DFT results

Q: What does GGA-PBEsol give for CdHg₄SeTe₄ in Imm2?
A: The calculated band gap Eg is 0.00 eV.

Task: estimate the HISS result for the (100) surface of ScAlO3 perovskite in Pnma (7.8 Å film).
Answer: calculated band gap Eg 5.62 eV

Task: estimate the HISS result for the (100) facet of KAg₂VO₄ in I4̄2m (film 14.5 angstroms in thickness).
Answer: calculated band gap Eg 3.37 eV

Q: What does r²SCAN give for the (112̄0) facet of VB₃ in R3̄m (film 4.4 angstroms in thickness)?
A: The calculated band gap Eg is 0.00 eV.